## wurtzite AlN, complex formed by a zirconium-for-aluminum substitution and a nitrogen self-interstitial, charge state -2, Cs symmetry
PBEsol at r²SCAN's lattice results
⟨d(N–Al)⟩ (defect N, 3 neighbors, 72-site cell, 1 k-point): 1.985 angstrom